Simulation summary

With HISS, we obtain for trigonal Co₂Sn₃ in P3̄m1 an average volume per atom of 16.8 Å³/atom.